DFT results

HSE gives Te on Si's site next to interstitial O in diamond cubic Si (Fd-3m) (charge +1, spin 1/2, about Cs symmetry, nucleus: Si with 4 Si at 2.35 to 2.36 Å, 5.75 Å from the atom with the most spin, mean of 2 alike, the higher in isotropic coupling's size of 2 such) (remark: probably depends on the cell's size; the isotropic part lacks core polarization) a ²⁹Si Fermi contact term of -22.4 MHz and an anisotropic part b of the silicon-29 hyperfine interaction (where A∥ = a + 2b) of -0.39 MHz.